First-principles data

| formula | symmetry | system | theory | remark | result |
|---|---|---|---|---|---|
| orthorhombic GeSc₂SeTe₃ | Imm2 | (001) biaxial strain, ε = -2.4% | DFT-PBE | - | E_strained − E_unstrained 13.55 meV/atom; half-trace of the in-plane stress tensor (compression negative) -3.326 GPa |
| orthorhombic CdHgSTe | Pmm2 | (001) biaxial strain, ε = +0.5% | Stillinger-Weber (force field) | - | E_strained − E_unstrained 0.270 meV/atom; half-trace of the in-plane stress tensor (compression negative) 0.298 GPa |
| hafnium diselenide (HfSe₂) | - | two-dimensional (2D) nanosheet, in-plane ε_xx = ε_yy = -0.8% | SevenNet-0+D3(BJ) (machine-learned potential) | - | E_strained − E_unstrained 1.080 meV/atom; average in-plane stress (tensile positive) -0.545 N/m |
| tetragonal In₂PAs | P4̄m2 | +1.2% shear deformation between [110] and [001] | DFT-PBEsol | - | E_strained − E_unstrained 0.402 meV/atom; σ_shear 0.470 GPa |
| monoclinic Ge₇Si₅ | Cm | (001) biaxial strain, ε_∥ = -3.6%, ε_⊥ = 0 | PET-OMat-S (machine-learned potential) | - | E_strained − E_unstrained 33.15 meV/atom; half-trace of the in-plane stress tensor (compression negative) -7.172 GPa |
| tetragonal Sr₄As₂O | I4/mmm | uniaxially strained by +1.5% along [110] | DFT-PBEsol | - | E_strained − E_unstrained 1.463 meV/atom; longitudinal stress in uniaxial tension (+) or compression (−) 1.183 GPa |
| monoclinic GaAlO₃ | C2/m | +4.5% shear deformation between [001] and [010] | PET-OMAD-S+D3(BJ) (machine-learned potential) | - | E_strained − E_unstrained 3.758 meV/atom; σ_shear 2.704 GPa |
| cubic Mg₃ZnO₄ | Pm3̄m | +1.5% shear deformation between [001] and [110] | DFT-PBEsol | - | E_strained − E_unstrained 0.846 meV/atom; σ_shear 1.923 GPa |
| tetragonal BaNiS₂ | P4/nmm | uniaxially strained by +1% along [001] | PET-MAD-S 1.6 (machine-learned potential) | - | E_strained − E_unstrained 0.593 meV/atom; longitudinal stress in uniaxial tension (+) or compression (−) 0.870 GPa |
| monoclinic GeSi₂O₆ | C2 | (001) biaxial strain, ε = +2% | PET-MAD-S 1.6 (machine-learned potential) | - | E_strained − E_unstrained 2.641 meV/atom; half-trace of the in-plane stress tensor (compression negative) 1.597 GPa |
| monoclinic CoIr₂NiSi₄ | Pm | (001) biaxial strain, ε = -1% | SevenNet-0 (machine-learned potential) | - | E_strained − E_unstrained 1.878 meV/atom; half-trace of the in-plane stress tensor (compression negative) -2.308 GPa |
| cubic iron aluminate (FeAl₂O₄) | Fd3̄m | (001) biaxial strain, ε = +1.5% | PET-OMat-S (machine-learned potential) | - | E_strained − E_unstrained 2.523 meV/atom; half-trace of the in-plane stress tensor (compression negative) 2.570 GPa |
| orthorhombic HZO (HfZrO₄) | Pmmn | [100] axis strained by +1.6%, remaining dimensions unchanged | DFT-PBEsol | - | E_strained − E_unstrained 2.991 meV/atom; longitudinal stress in uniaxial tension (+) or compression (−) 5.895 GPa |
| tetragonal MgHg₄S₅ | I4̄ | uniaxially strained by +3% along [110] | DFT (r2SCAN) | - | E_strained − E_unstrained 2.499 meV/atom; longitudinal stress in uniaxial tension (+) or compression (−) 1.117 GPa |
| hexagonal diamond silicon | - | (0001) biaxial strain, ε_∥ = +4.5%, ε_⊥ = 0 | DFT (LDA) | - | E_strained − E_unstrained 54.89 meV/atom; half-trace of the in-plane stress tensor (compression negative) 8.911 GPa |
| Nb3WO8 | P2/m | -1% uniaxial strain along [010] | DFT-PBE | doubtful | E_strained − E_unstrained 0.733 meV/atom |
| alumotantite (aluminum tantalate) | - | (010) biaxial strain, ε = -1.6% | MACE-MPA-0 (machine-learned potential) | - | E_strained − E_unstrained 6.773 meV/atom; half-trace of the in-plane stress tensor (compression negative) -6.687 GPa |
| cubic perovskite BTO | - | (001) biaxial strain, ε_∥ = +1.6%, ε_⊥ = 0 | DFT-PBE | - | E_strained − E_unstrained 7.017 meV/atom; half-trace of the in-plane stress tensor (compression negative) 5.594 GPa |
| trigonal AlB₂P₂As | P3m1 | (101̄0) biaxial strain, ε = +3% | MACE-MPA-0 (machine-learned potential) | - | E_strained − E_unstrained 10.34 meV/atom; half-trace of the in-plane stress tensor (compression negative) 3.546 GPa |
| cubic AlVRe₂ | F4̄3m | uniaxially strained by -1.5% along [001] | CHGNet 0.3.0 (machine-learned potential) | - | E_strained − E_unstrained 0.014 meV/atom; longitudinal stress in uniaxial tension (+) or compression (−) -0.113 GPa |
| CaZn4Cu | Cmmm | +1.5% biaxial strain in the (001) plane | DFT-PBEsol | doubtful | E_strained − E_unstrained 3.177 meV/atom |
| Li4Cl3Br | C2/m | -1.2% biaxial strain in the (010) plane | PET-OMat-S+D3(BJ) (machine-learned potential) | - | E_strained − E_unstrained 1.169 meV/atom; half-trace of the in-plane stress tensor (compression negative) -0.944 GPa |
| 21R-silicon carbide | - | [0001] axis strained by +4.5%, remaining dimensions unchanged | PET-MAD-S 1.6+D3(BJ) (machine-learned potential) | - | E_strained − E_unstrained 30.98 meV/atom; longitudinal stress in uniaxial tension (+) or compression (−) 21.02 GPa |
| trigonal Sn₂Si₆C₇Ge | P3m1 | (0001) biaxial strain, ε = +2.4% | PET-MAD-S 1.6 (machine-learned potential) | - | E_strained − E_unstrained 17.01 meV/atom; half-trace of the in-plane stress tensor (compression negative) 8.529 GPa |
| rhombohedral CsGa₇ | R3̄m | [11̄00] axis strained by -4.5%, remaining dimensions unchanged | PET-OMAD-S (machine-learned potential) | - | E_strained − E_unstrained 11.79 meV/atom; longitudinal stress in uniaxial tension (+) or compression (−) -3.947 GPa |
| Janus SnSSe | P3m1 | -1.5% biaxial strain in the (0001) plane | DFT (LDA) | - | E_strained − E_unstrained 4.779 meV/atom; half-trace of the in-plane stress tensor (compression negative) -2.174 GPa |
| rhombohedral magnesium germanium nitride (MgGeN₂) | R3̄m | (0001) biaxial strain, ε = -2% | vdW-DF-C09 | - | E_strained − E_unstrained 13.22 meV/atom; half-trace of the in-plane stress tensor (compression negative) -11.47 GPa |
| monoclinic MgCd₅S₃Te₃ | Pm | (001) biaxial strain, ε = +2.4% | DFT-PBE | doubtful | E_strained − E_unstrained 7.676 meV/atom |
| trigonal HfMoN₂ | P3̄m1 | (112̄0) biaxial strain, ε_∥ = +2%, ε_⊥ = 0 | PET-MAD-S 1.6 (machine-learned potential) | - | E_strained − E_unstrained 19.54 meV/atom; half-trace of the in-plane stress tensor (compression negative) 13.76 GPa |
| orthorhombic W₃MoSe₈ | Pmm2 | uniaxially strained by +1.2% along [010] | PET-OMat-S+D3(BJ) (machine-learned potential) | - | E_strained − E_unstrained 0.473 meV/atom; longitudinal stress in uniaxial tension (+) or compression (−) 0.610 GPa |
| marcasite-type ruthenium diantimonide | Pnnm | (100) biaxial strain, ε = -0.75% | PET-OMat-S (machine-learned potential) | - | E_strained − E_unstrained 1.475 meV/atom; half-trace of the in-plane stress tensor (compression negative) -1.467 GPa |
| monoclinic Ti₃GeO₈ | Cm | (100) biaxial strain, ε = +3% | rigid-ion Morse (force field) | - | E_strained − E_unstrained 18.90 meV/atom; half-trace of the in-plane stress tensor (compression negative) 8.808 GPa |